Computed values

* Mn at the coincidence-site interface formed by joining Cu(111) to Ti(0001), one solute atom per 0.66 nm², with Ti strained -0.6% and -0.6% to fit a 4:3 surface-cell match at 30° rotation: GGA-PBEsol (remark: not checked against measurements; an idealized interface, with no sites tried inside the Ti) solute segregation energy to the lowest-energy site from a substitutional site in bulk Cu (negative if bound) -0.10 eV
* Co segregated at the Σ5 (310)[001] symmetric tilt grain boundary in fcc Cu, on a Cu site at a distance of 2.7 Å from the grain boundary plane, 1 solute atom per 0.81 nm² of boundary: r²SCAN (remark: this method missed its lab check) ΔE_seg (bulk Cu substitutional reference, negative = exothermic segregation) 0.03 eV
* Cl at the coincidence-site interface formed by joining Cu(111) to Ru(0001), substituting on the most open Cu site, one solute atom per 0.72 nm², matched at 13:12 surface cells, rotated by 16.1°, Ru strained by -2.7% and -2.7%: r²SCAN (remark: not checked against measurements; an idealized interface, with no sites tried inside the Ru) ΔE_seg (bulk Cu substitutional reference, negative = exothermic segregation) -0.47 eV
* S at the Cu(001)/TiN(001) coincidence interface, A = 0.83 nm² per solute, coincidence lattice of 13:9 surface meshes, azimuthal rotation 33.7°, TiN strained by 1.5% and 1.5%: RPBE (remark: not checked against measurements; an idealized interface, with no sites tried inside the TiN) solute segregation energy to the lowest-energy site from a substitutional site in bulk Cu (negative if bound) -1.29 eV
* sulfur at the coincidence-site-lattice interface between copper (111) and tantalum-terminated rock-salt TaN(111), solute on the most open Cu site, one per 0.72 nm², 13:9 cell match, 13.9° rotation, TaN strain -2.3% and -2.3%: r²SCAN (remark: not checked against measurements; an idealized interface, with no sites tried inside the TaN; the partner has distorted) ΔE_seg (bulk Cu substitutional reference, negative = exothermic segregation) -0.49 eV
* silicon at the coincidence interface joining Cu(111) to bcc Ta(110), substituting on the most compressed Cu site, one solute atom per 0.78 nm², matched at 14:10 surface cells, rotated by 10.2°, Ta strained by 3.1% and -2.7%: r²SCAN (remark: not checked against measurements; an idealized interface, with no sites tried inside the Ta) ΔE_seg (bulk Cu substitutional reference, negative = exothermic segregation) -0.02 eV